Computed values

harmonic phonons in HSE06 (with PBEsol+U's Born charges) predicts that CsFeO2 (Fd-3m) has a highest phonon at Γ without the LO shift by HSE06 of 853 cm⁻¹, a most imaginary phonon (negative, or 0 if there is none) by HSE06 of -116 cm⁻¹, a lowest optical phonon at Γ (negative if imaginary) by HSE06 of -116 cm⁻¹, a lowest phonon among the waves that double the cell (negative if imaginary) by HSE06 of -116 cm⁻¹ and a top of the phonon spectrum by HSE06 of 855 cm⁻¹.
Boltzmann equation in r²SCAN+U gives ilmenite-type CuVO3 (#148) a share of the lattice thermal conductivity that is tunnelling between modes at 300 K by the Boltzmann equation in r2SCAN+U of 15.00 %, a ratio of the best direction's lattice thermal conductivity to the worst's at 300 K by the Boltzmann equation in r2SCAN+U of 1.90, a lattice thermal conductivity in its worst direction at 300 K by the Boltzmann equation in r2SCAN+U of 2.20 W/(m K), a mean width of the phonons, as a share of their frequency, at 300 K by the Boltzmann equation in r2SCAN+U of 4.70 % and a mean lattice thermal conductivity in r2SCAN+U at 300 K of 3.50 W/(m K).
r²SCAN with independent particles and r²SCANh's gap predicts that tungsten(VI) oxide (WO3) (#14) (gap: own, wavelength: 589, thickness: 500) has a spread of the onset of absorption between polarisations of 0.19 eV, an absorption coefficient at 589 nm of 0.00 per μm, a limiting solar efficiency of a film 500 nm thick of 1.0 %, an electronic permittivity by independent particles of 5.21 and a Abbe number of 16.1. Experimentally, WO3 (phase not stated) has an electronic permittivity of 5 (298 K, evaporated film).
r2SCAN gives Hf3PtN (#62) a shear modulus of 74 GPa and a Young's modulus of 197 GPa.
PBEsol predicts that ScNiAl2 (#63) has an energy of formation of -0.67 eV/atom.
r2SCAN predicts that Ba5W2N7 (#2) has a density of 6.62 g/cm³, an energy above competing phases of -3 meV/atom and a cohesive energy of 5.37 eV/atom.
r2SCAN predicts that MoRu8 (#139) has a bulk modulus of 325 GPa.
HSE06 predicts that GeSCl2 (#52) has a computed band gap of 4.42 eV.
isotropic Eliashberg theory in r²SCAN gives LaNbSi3 (P63/mmc) a superconducting temperature by isotropic Eliashberg theory in r2SCAN of 5.6 K.
r²SCAN+rVV10 gives SrPtAs (P213) an energy of formation of -1.10 eV/atom.
HSE06 predicts that HgIn2O4 (#227) has a computed band gap of 1.65 eV.
r2SCAN gives brownmillerite Sr2In2O5 a lattice thermal conductivity along c at 300 K by the Boltzmann equation in r2SCAN of 2.60 W/(m K).
r²SCAN+rVV10 predicts that Ag2MgSnS4 (#111) has a volume of 23.5 Å³/atom.
r²SCAN+rVV10 predicts that Sc5SnTe5 (#12) has a volume of 27.2 Å³/atom.
Boltzmann equation in the hybrid HSE06 gives Sc2TiO5 (#36) a share of the lattice thermal conductivity that is tunnelling between modes in HSE06 at 300 K of 6.97 %, a ratio of the best direction's lattice thermal conductivity to the worst's at 300 K by the Boltzmann equation in HSE06 of 1.24, a lattice thermal conductivity in its worst direction at 300 K by the Boltzmann equation in HSE06 of 7.99 W/(m K), a mean width of the phonons, as a share of their frequency, in HSE06 at 300 K of 2.2 % and a mean lattice thermal conductivity at 300 K by the Boltzmann equation in HSE06 of 9.17 W/(m K).
r2SCAN predicts that a (2 1 1) slab of chalcopyrite MgSnP2 has a surface energy of 0.88 J/m2.
HSE06 predicts that Ca2W3O8 (#8) has a computed least direct gap of 2.27 eV and a computed band gap with spin-orbit coupling of 1.98 eV.
PBEsol gives LaZrIr (#129) a volume of 24.1 Å³/atom.
r²SCAN+U gives ZnFeGe2O6 (C2/c) a volume of 11.3 Å³/atom.
HSE06, without spin-orbit coupling gives orthorhombic zinc silicon nitride (wavelength: 248, thickness: 2000, diameter: 80, bias: 5, gap: HSE06, bands: semilocal, electron mobility: 10000) (remark: with an input set by hand) a computed band gap in the photodiode of 4.85 eV.
r2SCAN predicts that diamond-cubic germanium has a bulk modulus of 71 GPa. In the lab, Ge (Fd-3m) shows a bulk modulus of 75.8 GPa.
r²SCAN+U predicts that manganese orthosilicate (Mn2SiO4) (#62) has a lowest optical vibration at Γ of 51 cm⁻¹.
r2SCAN gives Rb2DyP5O15 (Cc) an energy of formation of -2.61 eV/atom.
HSEsol predicts that CaTi(BO3)2 (#148) has a computed band gap of 5.04 eV.